Calculated properties

We ran SevenNet-0 (machine-learned potential) on LaPdIn4Ga2 in P4/mmm and found that its ΔE_f is -0.45 eV per atom.
We ran DFT-PBEsol on Ag2HgGeTe4 in Pmn21 and found that its volume is 31.2 Å3/atom.
We ran PET-OMat-S (machine-learned potential) on CsKGe2H6 in Pm (on the lattice of RbKGe2H6) and found that its modulus of rigidity (Hill average) is 4.68 GPa, its E_Hill is 12.64 GPa, its ν_H is 0.351, its isotropic aggregate V_P is 2.667 km/s, its transverse acoustic velocity v_T in polycrystalline form is 1.277 km/s and its elastic Debye temperature θ_D is 161.0 K.
We ran optB88-vdW on CoCuAl in F-43m and found that its mean density of states in a window of roughly ±0.2 eV centred on E_F is 0.846 states/eV per atom and its mean carrier speed at the Fermi energy is 2.970 10⁵ m/s.
When TiW2NiSi4 in Pm is calculated with DFT (r2SCAN), the volume is 13.6 Å3/atom.
We ran PBEsol+DMFT on LiAgCu4Ga2S8 in Amm2 (+1% biaxial strain in the (010) plane) and found that its largest persistent d-electron local moment in the paramagnet is 0.038 Bohr magnetons, its maximum instantaneous local moment of a d shell is 0.484 Bohr magnetons and its quasiparticle mass enhancement is 1.026.
When In2Se in C2/m (at 4 GPa) is calculated with DFT (r2SCAN), the mean density of states in a window of roughly ±0.2 eV centred on E_F is 0.169 states/eV per atom and the enthalpy relative to the Pnnm phase is -77.22 meV/atom.
When Na3CaYTe4 in P-43m is calculated with DFT (r2SCAN), the computed E_gap is 2.57 eV.